At the r2SCAN+U+rVV10 shifted to the HSE06 gap level, vacancy-ordered double perovskite Cs2WCl6 (Fm-3m) shows a refractive index at long wavelengths of 1.90, an electronic permittivity of 3.62, a refractive index at 589 nm of 1.97, an onset of direct absorption at 1 per μm of 1.62 eV, a theoretical onset above band gap of 0.19 eV and an onset of direct absorption at 10 per μm of 3.35 eV.

At the r2SCAN+rVV10 shifted to the HSE06 gap level, NpRh$_2$Cs$_2$S$_6$ (C2/m, monoclinic) shows a refractive index at long wavelengths of 2.65, an electronic permittivity of 7.01, a refractive index at 589 nm of 2.99, a birefringence at long wavelengths of 0.349, a birefringence at 589 nm of 0.590 and an onset of direct absorption at 1 per μm of 2.31 eV.

At the r2SCAN+U+rVV10 shifted to the HSE06 gap level, C$_{14}$H$_{26}$Mo$_2$N$_3$NaO$_{17}$ (P1, triclinic) shows a refractive index at long wavelengths of 1.75, an electronic permittivity of 3.07, a refractive index at 589 nm of 1.80, a birefringence at long wavelengths of 0.105, a birefringence at 589 nm of 0.147 and a Abbe number of 21.

At the r2SCAN shifted to the HSE06 gap level, Ti$_2$HfMg$_3$N$_6$ (C2/m, monoclinic) shows a refractive index at long wavelengths of 2.87, an electronic permittivity of 8.22, a refractive index at 589 nm of 3.19, a birefringence at long wavelengths of 0.338, a birefringence at 589 nm of 0.472 and an onset of direct absorption at 1 per μm of 2.75 eV.

According to r2SCAN+U shifted to the HSE06 gap, VCrMg$_{14}$O$_{16}$ (P4/mmm, tetragonal) has a refractive index at long wavelengths of 1.72, an electronic permittivity of 2.96, a refractive index at 589 nm of 1.74, a birefringence at long wavelengths of 0.009, a birefringence at 589 nm of 0.010 and a Abbe number of 62.

According to r2SCAN+rVV10 shifted to the HSE06 gap, GaBa$_2$GeN (P2$_1$/m, monoclinic) has a refractive index at long wavelengths of 3.61, an electronic permittivity of 13.1, a refractive index at 589 nm of 3.36, a birefringence at long wavelengths of 1.211, a birefringence at 589 nm of 0.986 and an onset of direct absorption at 1 per μm of 0.83 eV.

According to r2SCAN+rVV10 shifted to the HSE06 gap, C$_9$H$_3$Cl$_3$N$_4$O$_5$ (P2$_1$, monoclinic) has a refractive index at long wavelengths of 1.82, an electronic permittivity of 3.32, a refractive index at 589 nm of 1.88, a birefringence at long wavelengths of 0.253, a birefringence at 589 nm of 0.288 and a Abbe number of 19.

At the r2SCAN+rVV10 shifted to the HSE06 gap level, ordered Mg$_{0.25}$Cd$_{0.75}$Br$_2$ (R$\bar{3}$m, rhombohedral) shows a refractive index at long wavelengths of 1.95, an electronic permittivity of 3.81, a refractive index at 589 nm of 2.00, a birefringence at long wavelengths of 0.035, a birefringence at 589 nm of 0.038 and a Abbe number of 28.